When an In atom (bonded to 5 O; 3.19 Å from the defect) at interstitial H (charge -1; as H on metal; nearest metals Zn at 1.6 Å, In at 1.8 Å, Ga at 2.5 Å, Zn at 3.0 Å and In at 3.2 Å) in amorphous InGaZnO4 cooled from the melt at 270 K/ps is calculated with LAK on r²SCAN geometries (remark: such values missed their lab check, which had only other elements; a learned potential made the glass; usually not the lowest form at this charge), the ¹¹⁵In NMR quadrupolar coupling parameter C_Q is 269 MHz.
We ran PBE0-D3(BJ)/SMD//B3LYP-D4 on the aqueous cleavage of the Si-N bond of Si(NH2)-NH at a corner of the cage Si4(NH)6, whose other corners bear H (a cluster model of silicon nitride) by HF2⁻ (3 further explicit waters, etchant at 1 mol/L, associative path) (remark: this method missed its lab check; in ωB97M-V/SMD it lies below a neighboring minimum, so is no barrier from that side) and found that its Gibbs energy of the Si–N cleavage transition state (TS2) at 25 °C measured from the reactants at infinite separation is -11.7 kJ/mol.
When Ga on Si's site at the I3 (T2) stacking fault on (0001) in silicon (Si) [P63/mmc, #194] (in the q = -1 charge state) is calculated with r²SCAN (VASP), the Bader charge of Ga at the site nearest the fault plane is 0.1 e, the minimum Ga–Si separation for the site nearest the fault plane is 2.370 angstrom, the off-site shift Δr(Ga) at the site closest to the fault is 0.01 angstrom, the Q_Bader(Ga), far from the fault is 0.1 e, the shortest nearest-neighbour distance d(Ga–Si) at a site remote from the fault is 2.374 angstrom and the off-site shift Δr(Ga) at a site remote from the fault is 0.00 angstrom.
We ran HSE06 on r²SCAN geometries on SnO2:Nb (P42/mnm, 6.25% of the Sn sublattice, [Nb] = 1.7×10²¹ cm⁻³) (periodic neutral impurities, r2SCAN lattice of the undoped host, spin-orbit coupling neglected) (remark: not checked against measurements) and found that its lowest majority-spin CBM sublevel shift (doped minus undoped) is 0.021 eV, its spectral weight of the lowest-energy component of the split conduction band edge Ec for majority-spin electrons is 15 %, its doping-induced shift of the second-lowest sublevel of the split conduction band edge (majority spin) is 0.282 eV and its spectral weight of the second-lowest level into which the conduction band edge splits (majority spin) is 78 %.